Calculated properties

SiO<sub>2</sub> film on the Si(001) substrate in model 2, Si atom (bonded to 4 Si at 2.33 to 2.48 Å; 2.6 Å from the defect's centre; 3.6 Å into the Si from the interface) at interstitial H (charge -1; 2.5 Å into the Si from the interface) in a stack
functional: r2SCAN ΔSCF on HSE06 geometries
remark: atoms' shifts narrowly missed their lab check; one small model of the interface; the frozen core made Si's shifts 12% too large in test molecules
core-level Si 2p binding-energy shift (relative to the same atom without the defect): -0.80 eV